First-principles data

At the DFT (r2SCAN) level, an O atom (bonded to 2 In and 2 Zn; 3.81 Å from the defect) at interstitial H (charge -1; as H on metal; nearest metals Zn at 1.6 Å, In at 1.9 Å, Zn at 2.1 Å, Zn at 2.6 Å and Zn at 3.2 Å) in amorphous In-Zn oxide (In:Zn = 1:2) (remark: not checked against measurements; a learned potential made the glass; usually not the lowest form at this charge; without the cell's charged background, about 0.2 eV higher per unit of positive charge; with the core hole its sign may differ) shows an initial-state ΔBE(O 1s) vs. the O mean in the defect-free film of -0.44 eV and an O 1s binding energy shift without final-state effects, relative to the same atom in the absence of the defect of -0.14 eV.

According to DFT (r2SCAN), an O atom (neighbours Ga at 1.89 Å (which has 4 O), Ga at 1.89 Å (4 O), In at 2.27 Å (5 O), In at 2.28 Å (6 O); 2.49 Å from the defect) at an O vacancy (charge +2; the missing O was bonded to 3 In and 1 Ga; nearest metals Ga at 2.3 Å, In at 2.6 Å, In at 2.6 Å, In at 2.6 Å and Zn at 2.7 Å) in amorphous In-Ga-Zn oxide (In:Ga:Zn = 4:1:1) (remark: not checked against measurements; a learned potential made the glass; without the cell's charged background, about 0.2 eV higher per unit of positive charge; with the core hole its sign may differ) has an initial-state ΔBE(O 1s) vs. the O mean in the defect-free film of 0.89 eV and an O 1s binding energy shift without final-state effects, relative to the same atom in the absence of the defect of 0.47 eV.

At the DFT (r2SCAN) level, an O atom (bonded to 2 Ga and 1 Zn; 3.12 Å from the defect) at interstitial H (charge -1; as H on metal; nearest metals Zn at 1.7 Å, Ga at 1.7 Å, Zn at 2.6 Å, Ga at 3.2 Å and In at 3.3 Å) in amorphous In-Ga-Zn oxide (In:Ga:Zn = 1:1:2) (remark: not checked against measurements; a learned potential made the glass; usually not the lowest form at this charge; includes a lasting rearrangement of the glass; without the cell's charged background, about 0.2 eV higher per unit of positive charge; with the core hole its sign may differ) shows an initial-state ΔBE(O 1s) vs. the O mean in the defect-free film of -0.12 eV and an O 1s binding energy shift without final-state effects, relative to the same atom in the absence of the defect of -0.25 eV.

At the DFT (r2SCAN) level, an O atom (bonded to 2 In and 1 Zn; to 3 In without the defect; 1.69 Å from the defect) at interstitial H (charge -1; as a hydroxyl; nearest metals Zn at 2.2 Å, In at 2.3 Å, In at 2.6 Å, In at 2.8 Å and In at 3.4 Å) in amorphous In-Zn oxide (In:Zn = 5:1) (remark: not checked against measurements; a learned potential made the glass; it may ionize in a larger cell; metals trap two of the electrons, and in HSE06 such forms are almost never as stable as charge +1; without the cell's charged background, about 0.2 eV higher per unit of positive charge; with the core hole its sign may differ) shows an initial-state ΔBE(O 1s) vs. the O mean in the defect-free film of -0.36 eV and an O 1s binding energy shift without final-state effects, relative to the same atom in the absence of the defect of -0.59 eV.

According to DFT (r2SCAN), an O atom (bonded to 1 In and 3 Zn; 3.55 Å from the defect) at an O vacancy (charge 0; the missing O was bonded to 3 In and 1 Zn; nearest metals Zn at 1.6 Å, In at 2.1 Å, In at 2.3 Å, In at 2.8 Å and In at 2.9 Å) in amorphous indium gallium zinc oxide with an atomic ratio of In:Ga:Zn = 5:1:6 (remark: not checked against measurements; a learned potential made the glass; with the core hole its sign may differ) has an initial-state ΔBE(O 1s) vs. the O mean in the defect-free film of -0.12 eV and an O 1s binding energy shift without final-state effects, relative to the same atom in the absence of the defect of -0.03 eV.

At the DFT (r2SCAN) level, an O atom (bonded to 3 In and 1 Zn; 2.68 Å from the defect) at interstitial H (charge -1; as a hydroxyl; nearest metals In at 2.4 Å, In at 2.5 Å, In at 2.6 Å, Zn at 2.6 Å and In at 2.9 Å) in amorphous In-Zn oxide (In:Zn = 2:1) (remark: not checked against measurements; a learned potential made the glass; the structure isn't a minimum in HSE06; it may ionize in a larger cell; metals trap two of the electrons, and in HSE06 such forms are almost never as stable as charge +1; includes a lasting rearrangement of the glass; without the cell's charged background, about 0.2 eV higher per unit of positive charge; with the core hole its sign may differ) shows an initial-state ΔBE(O 1s) vs. the O mean in the defect-free film of 0.03 eV and an O 1s binding energy shift without final-state effects, relative to the same atom in the absence of the defect of 0.32 eV.

At the DFT (r2SCAN) level, an O atom (bonded to 1 Ga and 2 Zn; to 2 Ga and 2 Zn without the defect; 2.48 Å from the defect) at an O vacancy holding one H (charge +1; as H on metal; the missing O was bonded to 2 Ga and 1 Zn; nearest metals Ga at 1.8 Å, Ga at 2.2 Å, Zn at 2.4 Å, Ga at 2.9 Å and Ga at 3.1 Å) in amorphous Ga-Zn-O with Ga:Zn = 5:1 (remark: not checked against measurements; a learned potential made the glass; without the cell's charged background, about 0.2 eV higher per unit of positive charge; with the core hole its sign may differ) shows an initial-state ΔBE(O 1s) vs. the O mean in the defect-free film of -0.46 eV and an O 1s binding energy shift without final-state effects, relative to the same atom in the absence of the defect of 0.14 eV.

According to DFT (r2SCAN), an O atom (bonded to 2 In and 1 Zn; 2.97 Å from the defect) at interstitial H (charge +1; as a hydroxyl; nearest metals Zn at 2.5 Å, In at 2.6 Å, In at 2.7 Å, Zn at 2.9 Å and In at 3.1 Å) in amorphous In-Ga-Zn oxide (In:Ga:Zn = 2:1:2) (remark: not checked against measurements; a learned potential made the glass; without the cell's charged background, about 0.2 eV higher per unit of positive charge; with the core hole its sign may differ) has an initial-state ΔBE(O 1s) vs. the O mean in the defect-free film of -0.56 eV and an O 1s binding energy shift without final-state effects, relative to the same atom in the absence of the defect of -0.23 eV.

According to DFT (r2SCAN), an O atom (bonded to 1 Ga and 3 Zn; 3.39 Å from the defect) at an O vacancy holding one H (charge -1; as H on metal; the missing O was bonded to 4 Zn; nearest metals Zn at 1.6 Å, Zn at 1.8 Å, Zn at 1.8 Å, Zn at 2.3 Å and Zn at 3.1 Å) in amorphous indium gallium zinc oxide with an atomic ratio of In:Ga:Zn = 1:3:6 (remark: not checked against measurements; a learned potential made the glass; metals trap two of the electrons, and in HSE06 such forms are almost never as stable as charge +1; without the cell's charged background, about 0.2 eV higher per unit of positive charge; with the core hole its sign may differ) has an initial-state ΔBE(O 1s) vs. the O mean in the defect-free film of 0.57 eV and an O 1s binding energy shift without final-state effects, relative to the same atom in the absence of the defect of -0.16 eV.

At the DFT (r2SCAN) level, an O atom (neighbours Ga at 1.98 Å (which has 4 O), In at 2.16 Å (6 O), In at 2.33 Å (5 O), In at 2.56 Å (6 O); 2.78 Å from the defect) at interstitial H (charge -1; as H on metal; nearest metals Ga at 1.7 Å, In at 2.2 Å, Ga at 2.8 Å, Zn at 2.9 Å and In at 3.0 Å) in amorphous indium gallium zinc oxide with an atomic ratio of In:Ga:Zn = 2:3:1 (remark: not checked against measurements; a learned potential made the glass; usually not the lowest form at this charge; includes a lasting rearrangement of the glass; without the cell's charged background, about 0.2 eV higher per unit of positive charge; with the core hole its sign may differ) shows an initial-state ΔBE(O 1s) vs. the O mean in the defect-free film of 0.21 eV and an O 1s binding energy shift without final-state effects, relative to the same atom in the absence of the defect of 0.90 eV.

At the DFT (r2SCAN) level, an O atom (bonded to 3 Ga; 2.87 Å from the defect) at interstitial H (charge -1; as H on metal; nearest metals Ga at 1.5 Å, Ga at 2.5 Å, Ga at 2.8 Å, Ga at 3.0 Å and Ga at 3.2 Å) in amorphous Ga2O3 (remark: not checked against measurements; a learned potential made the glass; usually not the lowest form at this charge; includes a lasting rearrangement of the glass; without the cell's charged background, about 0.2 eV higher per unit of positive charge; with the core hole its sign may differ) shows an initial-state ΔBE(O 1s) vs. the O mean in the defect-free film of -0.50 eV and an O 1s binding energy shift without final-state effects, relative to the same atom in the absence of the defect of -0.84 eV.

According to DFT (r2SCAN), an O atom (bonded to 1 In and 3 Zn; 2.75 Å from the defect) (the lower in shift of 2 such) at an O vacancy holding two H (charge 0; as two H on metals; the missing O was bonded to 4 Zn; nearest metals Zn at 1.9 Å, Zn at 1.9 Å, Zn at 2.3 Å, Zn at 2.4 Å and Zn at 3.1 Å) in amorphous In-Zn-O with In:Zn = 1:5 (remark: not checked against measurements; a learned potential made the glass; with the core hole its sign may differ) has an initial-state ΔBE(O 1s) vs. the O mean in the defect-free film of -0.18 eV and an O 1s binding energy shift without final-state effects, relative to the same atom in the absence of the defect of -0.16 eV.

According to DFT (r2SCAN), an O atom (bonded to 2 Ga and 1 Zn; 3.32 Å from the defect) at an O vacancy (charge 0; the missing O was bonded to 2 Ga and 1 Zn; nearest metals Ga at 1.5 Å, Ga at 1.6 Å, Zn at 2.7 Å, Ga at 3.0 Å and Ga at 3.5 Å) in amorphous indium gallium zinc oxide with an atomic ratio of In:Ga:Zn = 1:4:1 (remark: not checked against measurements; a learned potential made the glass; with the core hole its sign may differ) has an initial-state ΔBE(O 1s) vs. the O mean in the defect-free film of 0.65 eV and an O 1s binding energy shift without final-state effects, relative to the same atom in the absence of the defect of 0.35 eV.

At the DFT (r2SCAN) level, an O atom (bonded to 2 Ga and 2 Zn; to 2 Ga and 1 Zn without the defect; 3.79 Å from the defect) at an O vacancy (charge +2; the missing O was bonded to 2 Ga and 1 Zn; nearest metals Zn at 2.8 Å, Ga at 2.9 Å, Ga at 3.0 Å, Zn at 3.0 Å and Ga at 3.3 Å) in amorphous Ga-Zn-O with Ga:Zn = 1:2 (remark: not checked against measurements; a learned potential made the glass; includes a lasting rearrangement of the glass; without the cell's charged background, about 0.2 eV higher per unit of positive charge; with the core hole its sign may differ) shows an initial-state ΔBE(O 1s) vs. the O mean in the defect-free film of 0.15 eV and an O 1s binding energy shift without final-state effects, relative to the same atom in the absence of the defect of 0.14 eV.

According to DFT (r2SCAN), an O atom (bonded to 3 In and 1 Ga; 3.09 Å from the defect) at an O vacancy holding one H (charge +1; as H on metal; the missing O was bonded to 4 In; nearest metals In at 2.0 Å, In at 2.2 Å, In at 2.3 Å, In at 2.6 Å and In at 3.6 Å) in amorphous In-Ga-O with In:Ga = 2:1 (remark: not checked against measurements; a learned potential made the glass; without the cell's charged background, about 0.2 eV higher per unit of positive charge; with the core hole its sign may differ) has an initial-state ΔBE(O 1s) vs. the O mean in the defect-free film of 0.03 eV and an O 1s binding energy shift without final-state effects, relative to the same atom in the absence of the defect of 0.03 eV.

At the DFT (r2SCAN) level, an O atom (bonded to 1 In, 1 Ga and 2 Zn; 2.75 Å from the defect) at an O vacancy with one H 2.7 Å away (charge -1; as H on metal; the missing O was bonded to 2 In and 1 Ga; the metals nearest to the vacant site are In at 1.5 Å, Ga at 1.7 Å, In at 2.9 Å, Zn at 3.2 Å and In at 3.3 Å) in amorphous indium gallium zinc oxide with an atomic ratio of In:Ga:Zn = 3:1:1 (remark: not checked against measurements; a learned potential made the glass; metals trap two of the electrons, and in HSE06 such forms are almost never as stable as charge +1; includes a lasting rearrangement of the glass; without the cell's charged background, about 0.2 eV higher per unit of positive charge; with the core hole its sign may differ) shows an initial-state ΔBE(O 1s) vs. the O mean in the defect-free film of 0.30 eV and an O 1s binding energy shift without final-state effects, relative to the same atom in the absence of the defect of 0.10 eV.

According to DFT (r2SCAN), an O atom (bonded to 3 In; 2.56 Å from the defect) at interstitial H (charge -1; as H on metal; nearest metals In at 1.8 Å, In at 1.9 Å, In at 3.0 Å, In at 3.1 Å and In at 3.1 Å) in amorphous In-Ga-O with In:Ga = 3:1 (remark: not checked against measurements; a learned potential made the glass; usually not the lowest form at this charge; without the cell's charged background, about 0.2 eV higher per unit of positive charge; with the core hole its sign may differ) has an initial-state ΔBE(O 1s) vs. the O mean in the defect-free film of -0.81 eV and an O 1s binding energy shift without final-state effects, relative to the same atom in the absence of the defect of -0.05 eV.

At the DFT (r2SCAN) level, an O atom (bonded to 2 In and 2 Zn; 3.35 Å from the defect) at an O vacancy holding one H (charge -1; as H on metal; the missing O was bonded to 1 In and 2 Zn; nearest metals Zn at 1.7 Å, Zn at 1.9 Å, In at 2.1 Å, Zn at 3.3 Å and Zn at 3.5 Å) in amorphous In-Zn-O with In:Zn = 1:1 (remark: not checked against measurements; a learned potential made the glass; it may ionize in a larger cell; metals trap two of the electrons, and in HSE06 such forms are almost never as stable as charge +1; without the cell's charged background, about 0.2 eV higher per unit of positive charge; with the core hole its sign may differ) shows an initial-state ΔBE(O 1s) vs. the O mean in the defect-free film of 0.17 eV and an O 1s binding energy shift without final-state effects, relative to the same atom in the absence of the defect of 0.04 eV.

According to DFT (r2SCAN), an O atom (of a hydroxyl; neighbours Ga at 1.89 Å (which has 4 O), Zn at 2.01 Å (4 O), Zn at 2.25 Å (4 O); H at 1.011 Å; 1.01 Å from the defect) at interstitial H (charge +1; as a hydroxyl; nearest metals Ga at 2.3 Å, Zn at 2.4 Å, Zn at 2.5 Å, Ga at 2.7 Å and Ga at 2.8 Å) in amorphous Ga-Zn-O with Ga:Zn = 1:1 (remark: not checked against measurements; a learned potential made the glass; without the cell's charged background, about 0.2 eV higher per unit of positive charge; with the core hole its sign may differ) has an initial-state ΔBE(O 1s) vs. the O mean in the defect-free film of 1.03 eV and an O 1s binding energy shift without final-state effects, relative to the same atom in the absence of the defect of 1.40 eV.

According to DFT (r2SCAN), an O atom (bonded to 2 In and 2 Zn; 3.87 Å from the defect) at interstitial H (charge +1; as a hydroxyl; nearest metals Zn at 2.2 Å, Zn at 2.5 Å, In at 2.7 Å, In at 2.8 Å and Zn at 2.8 Å) in amorphous In-Zn-O with In:Zn = 1:3 (remark: not checked against measurements; a learned potential made the glass; without the cell's charged background, about 0.2 eV higher per unit of positive charge; with the core hole its sign may differ) has an initial-state ΔBE(O 1s) vs. the O mean in the defect-free film of 0.51 eV and an O 1s binding energy shift without final-state effects, relative to the same atom in the absence of the defect of 0.07 eV.

At the DFT (r2SCAN) level, an O atom (bonded to 4 Zn; 2.88 Å from the defect) at an O vacancy holding two H (charge +2; as one H on metal and a hydroxyl; the missing O was bonded to 2 Ga and 1 Zn; nearest metals Ga at 1.7 Å, Zn at 2.0 Å, Ga at 2.9 Å, Zn at 3.0 Å and Ga at 3.3 Å) in amorphous Ga-Zn oxide (Ga:Zn = 1:5) (remark: not checked against measurements; a learned potential made the glass; without the cell's charged background, about 0.2 eV higher per unit of positive charge; with the core hole its sign may differ) shows an initial-state ΔBE(O 1s) vs. the O mean in the defect-free film of 0.27 eV and an O 1s binding energy shift without final-state effects, relative to the same atom in the absence of the defect of 0.12 eV.

According to DFT (r2SCAN), an O atom (bonded to 2 Ga and 1 Zn; 3.83 Å from the defect) at interstitial H (charge +1; as a hydroxyl; nearest metals Ga at 2.5 Å, In at 2.7 Å, In at 3.0 Å, Zn at 3.0 Å and Ga at 3.1 Å) in amorphous indium gallium zinc oxide with an atomic ratio of In:Ga:Zn = 1:2:1 (remark: not checked against measurements; a learned potential made the glass; without the cell's charged background, about 0.2 eV higher per unit of positive charge; with the core hole its sign may differ) has an initial-state ΔBE(O 1s) vs. the O mean in the defect-free film of 0.14 eV and an O 1s binding energy shift without final-state effects, relative to the same atom in the absence of the defect of 0.47 eV.

According to DFT (r2SCAN), an O atom (bonded to 3 In and 1 Ga; 3.31 Å from the defect) at interstitial H (charge -1; as H on metal; nearest metals Zn at 1.7 Å, Zn at 1.9 Å, In at 2.3 Å, Ga at 2.4 Å and Zn at 3.1 Å) in amorphous indium gallium zinc oxide with an atomic ratio of In:Ga:Zn = 5:1:3 (remark: not checked against measurements; a learned potential made the glass; usually not the lowest form at this charge; without the cell's charged background, about 0.2 eV higher per unit of positive charge; with the core hole its sign may differ) has an initial-state ΔBE(O 1s) vs. the O mean in the defect-free film of 0.57 eV and an O 1s binding energy shift without final-state effects, relative to the same atom in the absence of the defect of 0.55 eV.

According to DFT (r2SCAN), an O atom (bonded to 2 In and 2 Zn; 3.63 Å from the defect) at interstitial H (charge +1; as a hydroxyl; nearest metals In at 2.6 Å, Ga at 2.6 Å, In at 2.7 Å, In at 3.1 Å and In at 3.2 Å) in amorphous indium gallium zinc oxide with an atomic ratio of In:Ga:Zn = 2:1:3 (remark: not checked against measurements; a learned potential made the glass; includes a lasting rearrangement of the glass; without the cell's charged background, about 0.2 eV higher per unit of positive charge; with the core hole its sign may differ) has an initial-state ΔBE(O 1s) vs. the O mean in the defect-free film of 0.11 eV and an O 1s binding energy shift without final-state effects, relative to the same atom in the absence of the defect of 0.01 eV.